DFT results

## NiCl2(10-14) with one added NiCl2 unit, added Ni atom (originally bonded to 4 Cl) carrying 2 THF, 1.44 nm² cell
r2SCAN+rVV10 results
net Bader charge on the Ni atom: 1.19 e
total ligand charge by Bader partitioning: 0.15 e
outward relaxation of the Ni atom: 1.01 Å
bond length from the Ni atom to its nearest bonded surface atom: 2.24 Å
number of surface atoms still bonded to the Ni atom: 3